Simulation summary

Task: estimate the r²SCAN result for the LiAgGa2O4 (0 1 2) surface (Pc).
Answer: surface energy 1.2 J/m2

Task: estimate the NEVPT2 result for MgMo2O7 (Pa-3).
Answer: position of the ³T_2(³F) band of Ni²⁺ 1.04 eV, d–d excitation energy to the ³T_1(F) state of nickel(II) 1.76 eV and Ni²⁺ ³A_2 → ³T_1(P) transition energy 3.38 eV

Task: estimate the r²SCAN result for TiTa3Os4Ir4Zn3Al (P-43m).
Answer: calculated density 16.62 g cm⁻³, atomization energy per atom 6.67 eV atom⁻¹ and electronic density of states at the Fermi level N(EF) 0.01 per eV per atom

Task: estimate the rev-vdW-DF2 result for As2Te2Se (R-3m).
Answer: cell volume per atom 27 A^3/atom

Task: estimate the GGA-PBEsol result for Ta6W5SnSb (P4mm).
Answer: bulk modulus B0 174 GPa

Task: estimate the r²SCAN+U+rVV10 result for TiSb(PO4)3 (R-3).
Answer: ΔHf -2.4 eV atom⁻¹

Task: estimate the r²SCAN result for the BaLaAlO4 (0 0 1) surface (P2_12_12_1).
Answer: surface energy 1.1 J/m2

Q: What does r²SCAN+rVV10 give for Cs4PdTe2Cl2 (Cmmm)?
A: The magnetic moment is 0.0 Bohr magnetons per atom.

Q: What does r²SCANh give for Mg5Ti2Nb2C3O6 (P-3m1)?
A: The calculated band gap is 0.0 eV.

Q: What does r²SCAN give for Rb2TeBrClF4 (P-1)?
A: The magnetic moment is 0.0 Bohr magnetons per atom.

Q: What does HSE give for LiGa2ZrTa3O13 (P2_1)?
A: The calculated band gap is 5.2 eV.

Task: estimate the r²SCAN result for hcp Rh.
Answer: weighted surface energy of the Wulff shape 2.35 J/m2, dominant facet family's share of the equilibrium crystal shape (ECS) area 32 %, flatness of the minimum-surface-energy crystal shape 1, elongation of the equilibrium crystal habit 1.01, degree of sphericity of the equilibrium crystal habit 0.96 and energy of formation for a particle 5 nanometres in size 0.299 eV atom⁻¹

Q: What does r²SCAN+D4 give for Pr7O8Te2 (I4mm)?
A: The layer exfoliation energy is 43.7 meV/Å^2 and the E_exf (no vdW term) is 38.2 meV/Å^2.

Q: What does r²SCAN give for Lu2NiSi6 (Cmmm)?
A: The magnetic moment is 0.0 Bohr magnetons per atom.

Q: What does r²SCANh give for BiHf15Ti7IrO48 (Cmm2)?
A: The calculated density is 8.16 g cm⁻³.

Q: What does r²SCAN+rVV10 give for Cs2Sn2S3 (C2/c)?
A: The cell volume per atom is 37 A^3/atom.

Task: estimate the r²SCAN+rVV10 result for KBa7Fe3GeS16 (Pm).
Answer: cell volume per atom 26 A^3/atom

Task: estimate the DFT-LDA result for the La2Pt5B2 (1 1 6) surface (P4/mmm).
Answer: surface energy 1.2 J/m2

Task: estimate the r²SCAN result for Ni2Zn3 (I4/mmm).
Answer: bulk modulus B0 141 GPa

Task: estimate the HSE result for Sc3B5O12 (Pmna).
Answer: calculated band gap 6.0 eV

Q: What does r²SCAN give for ThRu2Si2 (I4/mmm)?
A: The calculated density is 9.44 g cm⁻³, the decomposition energy (negative if stable) is -163 meV atom⁻¹, the atomization energy per atom is 6.56 eV atom⁻¹ and the electronic density of states at the Fermi level N(EF) is 0.44 per eV per atom.

Q: What does r²SCAN give for CuRh2Se2S2 (F-43m)?
A: The bulk modulus B0 is 108 GPa.

Task: estimate the HSEsol result for Ag6In6SbTe5S5At (P1).
Answer: ΔHf -0.4 eV atom⁻¹

Task: estimate the r²SCAN result for the CaGe2O5 (1 0 0) surface (Pbam).
Answer: surface energy 1.2 J/m2